Crystal; Symmetry; Case; Theory; Remark; Energy of formation [eV per atom]; lab value
zinc metasilicate; Cm, #8; -; r2SCAN; doubtful: it includes the strain energy of another functional's geometry; -2.18; ZnSiO3 (phase not stated): formation enthalpy = -1260 kJ/mol (298 K)
CaMgS2; R-3m, #166; -; PBEsol; -; -1.83; -
Al2B2N3P; Pmm2, #25; -; rev-vdW-DF2; -; -0.57; -
Li2Fe2PAs; P4mm, #99; FM state; LAK; doubtful: it includes the strain energy of another functional's geometry; -0.23; -
B8N7P; Cm, #8; -; RPBE; doubtful: it includes the strain energy of another functional's geometry; -0.93; -
Ag3Cu3Sn2; R3m; -; PET-OMat-S (machine-learned potential); -; 0.09; -
Sr2ZrTiO6; Pmm2, #25; -; LDA; doubtful: it includes the strain energy of another functional's geometry; -3.55; -
HfFe5Sn2Ge2; Cm, #8; -; PBE; -; -0.03; -
Fe3CoPdNi; P4mm, #99; -; LDA; -; 0.12; -
germanium(II) fluoride; P212121, #19; -; LDA; doubtful: it includes the strain energy of another functional's geometry; -2.22; formation enthalpy = -157.35 kcal/mol (298 K)
WVS3Te; P3m1, #156; -; LDA; doubtful: it includes the strain energy of another functional's geometry; -0.77; -
In4P3As; P-4m2, #115; -; SevenNet-l3i5 (machine-learned potential); -; -0.23; -
HgZnGa4S8; C2, #5; -; PBEsol; doubtful: it includes the strain energy of another functional's geometry; -0.65; -
Na2NbBiO6; R3; -; MACE-MPA-0 (machine-learned potential); -; -1.93; -
GdAg3Si2; P6/mmm, #191; -; PBEsol; -; -0.16; -
Sr2SeSO6; Pm; -; r2SCAN; doubtful: it includes the strain energy of another functional's geometry; -2.24; -